First-principles data

formula  system  method  remark  core-level C 1s binding energy (from the vacuum level of the adsorbate-free surface, calibrated to one measured line) [eV]
α-cristobalite SiO2(101) with 4.9 Q³ silanols/nm²  C atom (in C7H12HfNS; bonded to 3 H and N; one of 2 alike) of the adsorbed product of the step O-Hf(C5H5)(NMe2)2* + H2S → O-Hf(C5H5)(NMe2)(SH)* + HNMe2 (earlier: HfCp(NMe2)3 binds at O-H and loses NMe2 as HNMe2), coverage 0.61 per nm²  PBEsol ΔSCF on r2SCAN+rVV10 geometries  its lab check passed, but had no case like this; the product may have lower forms  291.00